DFT results

Within PET-OMat-S (machine-learned potential), FeIrNbNi (Pmmm) (under biaxial strain of -4.5% in the (001) plane, other dimensions fixed) is found to have an energy relative to the unstrained structure of 78.03 meV/atom and a ⟨σ$_{∥}$⟩ (tension positive) of -25.14 GPa.
Within r2SCAN, O$_{8}$TiZr$_{3}$ (P$\bar{4}$3m) (biaxially strained by -1.2% in the (001) plane) is found to have an energy relative to the unstrained structure of 4.661 meV/atom and a ⟨σ$_{∥}$⟩ (tension positive) of -5.485 GPa.